1. interstitial P impurity in the subsurface of Ir(211) (stepped), P areal density 1.4 nm⁻², energetically preferred site in the top 2.15 Å of the solid: rev-vdW-DF2 (remark: a host atom moved far off its site; metastable, as a structure with a displaced host atom lies lower) vibrational frequency of P in the fixed host (lowest of three modes) 261 cm⁻¹, vibrational frequency of P in the fixed host (middle of three modes) 377 cm⁻¹, vibrational frequency of P in the fixed host (highest of three modes) 435 cm⁻¹
2. saddle point for P diffusing into the Si-terminated tetragonal MoSi2(112) surface, between the most favorable on-surface site and the most favorable site in the first 2.15 Å below the surface, 1.2 P atoms/nm²: rev-vdW-DF2 (remark: the saddle leads to a state with a displaced host atom) vibrational frequency of P in the fixed host (lower of two modes across the path) 280 cm⁻¹, vibrational frequency of P in the fixed host (higher of two modes across the path) 324 cm⁻¹